DFT results

non-crystalline Ta0.69Si0.21Pb0.1Ox by r2SCAN meta-GGA (remark: a learned potential made the glass) -> low-frequency dielectric constant 14.9